Computed values

In5Ga2P4As3 in R3m, +3% biaxial strain in the (11-20) plane | DFT-PBE | lattice constant c: 74.37 Å | density: 4.617 g/cm³ | mean distance to the nearest neighbour: 2.577 Å | shortest distance from Ga to its first shell of neighbours: 2.519 Å | longest distance from Ga to its first shell of neighbours: 2.604 Å | strain normal to the (11-20) plane: -1.741 %